Crystal  Space group  Method  Strongest infrared line [cm-1]  Strongest infrared line's intensity [km/mol]  Total infrared intensity [km/mol]  Highest polar longitudinal frequency [cm-1]
CdMgSeTe  #160  r2SCAN+rVV10 and r2SCAN  248  401  846  279
GeKPrSe4  #4  r2SCAN+rVV10 and r2SCAN  303  166  1120  317